Computed values

Li/Si(111) was studied in DFT-r2SCAN, where its specific interfacial energy equals -0.52 J/m².

Within r2SCAN+rVV10 with HSE06 band edges, a tetragonal Ga2AsP(100) [zincblende (110)]/cubic LaAlO3(110) stack is found to have a hole barrier from Ga2AsP into LaAlO3 of 3.73 eV and an electron barrier from LaAlO3 into Ga2AsP of 0.63 eV.

Zr2Ni on InP(001) was studied in DFT-r2SCAN, where its specific interfacial energy equals -0.78 J/m².

P42/nmc ZrO2(101) on R-3m Bi2Te2S(0001) was studied in r2SCAN+rVV10, where its separation work equals 0.35 J/m², its shortest distance across the interface equals 3.02 Å and its interfacial dipole energy equals 0.22 eV.

Within r2SCAN+rVV10 with HSE06 band edges, a tetragonal Ga2AsP(100) [zincblende (110)]/SiO2(100) (P41212) stack is found to have a hole barrier from Ga2AsP into SiO2 of 3.26 eV and an electron barrier from SiO2 into Ga2AsP of -2.53 eV.

P63/mmc ZrNi3(10-10) on R-3m B(10-11) was studied in r2SCAN+rVV10 (remark: this method failed a lab check: work of separation), where its separation work equals 4.81 J/m².

amorphous Zr0.6Mg0.4O1.6 deposited on Si was studied in dielectric-dependent PBE0 (remark: a learned potential made the glass; this method failed its lab check), where its computed Eg (insulator) equals 6.003 eV.

an In0.875Al0.125As0.5P0.5/InGaAs (In content 75%) heterostructure on a (001) InP substrate was studied in HSE06 + spin-orbit coupling, where its electron barrier from In0.875Al0.125As0.5P0.5 into In0.75Ga0.25As equals -0.364 eV, its hole barrier from In0.875Al0.125As0.5P0.5 into In0.75Ga0.25As equals -0.289 eV, its computed band gap Eg of In0.875Al0.125As0.5P0.5 equals 1.101 eV and its computed band gap Eg of In0.75Ga0.25As equals 0.448 eV.

Within r2SCAN+rVV10, the tetragonal IrO2(110)/orthorhombic SrIn2O4(001) interface is found to have a shortest distance across the interface of 1.90 Å and an interfacial dipole energy of 1.68 eV.

Within DFT-r2SCAN, La3Sn7 on GaSb(001) is found to have a specific interfacial energy of 0.08 J/m².

Within r2SCAN+rVV10, a tetragonal ZnGeAs2(110)/tetragonal ZnSnP2(110) stack (remark: not checked against measurements) is found to have a hole barrier from ZnGeAs2 into ZnSnP2 of 0.36 eV and an electron barrier from ZnSnP2 into ZnGeAs2 of -0.33 eV.

the tetragonal ZnIn2Se4(100)/cubic SiGe(110) interface was studied in r2SCAN+rVV10, where its separation work equals 1.12 J/m², its shortest distance across the interface equals 2.29 Å and its interfacial dipole energy equals 0.46 eV.

tetragonal Ga2AsP(001) [zincblende (100)] with a hexagonal Ho(10-10) overlayer was studied in r2SCAN+rVV10 with HSE06 band edges (remark: this method failed a lab check: a barrier's change between two metals on one substrate; 4f levels left out), where its n-type SBH equals 0.84 eV and its p-type SBH equals 0.92 eV.

Pca21 ZrO2(100) on I4/mmm WSi2(001) was studied in r2SCAN+rVV10 (remark: carriers leaked into the film; an idealized interface; this method failed its lab check), where its clamped-ion inverse interface capacitance equals -1.8 m²/F and its extra SiO₂-equivalent thickness with electronic screening only equals -0.6 Å.

the largely disordered Al3Pt–amorphous ZrO2 interface, with 4.5 interfacial O atoms per nm² was studied in DFT-r2SCAN (remark: a learned potential made the glass), where its metal work function after separation from the dielectric equals 4.586 eV.

a Zn0.625Cd0.375S0.1875Te0.8125/ZnTe heterostructure on a (001) GaSb substrate was studied in HSE06 + spin-orbit coupling, where its electron barrier from Zn0.625Cd0.375S0.1875Te0.8125 into ZnTe equals 0.526 eV, its hole barrier from Zn0.625Cd0.375S0.1875Te0.8125 into ZnTe equals -0.124 eV, its computed band gap Eg of Zn0.625Cd0.375S0.1875Te0.8125 equals 1.557 eV and its computed band gap Eg of ZnTe equals 1.959 eV.

C2/c Nb2O5(001) on Pnma SrH2(001) was studied in r2SCAN+rVV10 with HSE06 band edges, where its hole barrier from Nb2O5 into SrH2 equals -2.14 eV and its electron barrier from SrH2 into Nb2O5 equals -2.24 eV.

the cubic ZnS(110)/orthorhombic Sr2Si(100) interface was studied in r2SCAN+rVV10, where its separation work equals 1.42 J/m², its shortest distance across the interface equals 2.18 Å and its interfacial dipole energy equals 2.31 eV.

Within r2SCAN+rVV10, the tetragonal HfSiO4(110)/tetragonal MnF2(101) interface is found to have a separation work of 1.24 J/m², a shortest distance across the interface of 1.97 Å and an interfacial dipole energy of 1.67 eV.

WIr/In2AsP(001) was studied in DFT-r2SCAN, where its specific interfacial energy equals 1.13 J/m².

Within r2SCAN+rVV10, a tetragonal InGaP2(112) [zincblende (110)]/cubic AlP(110) stack (remark: not checked against measurements) is found to have a hole barrier from InGaP2 into AlP of 0.68 eV and an electron barrier from AlP into InGaP2 of 0.18 eV.

the cubic PbSe(110)/cubic LaAlO3(110) interface was studied in r2SCAN+rVV10, where its separation work equals 0.58 J/m², its shortest distance across the interface equals 2.43 Å and its interfacial dipole energy equals -0.18 eV.

Within r2SCAN with HSE06 band edges, ScIn3 on InGaP2(001) (remark: this method failed its lab check) is found to have an n-type SBH of 0.64 eV and a p-type SBH of 1.10 eV.

Pnma NaMgF3(001) on F-43m LuNiSb(110) was studied in r2SCAN+rVV10 with HSE06 band edges, where its hole barrier from NaMgF3 into LuNiSb equals -7.45 eV and its electron barrier from LuNiSb into NaMgF3 equals 1.82 eV.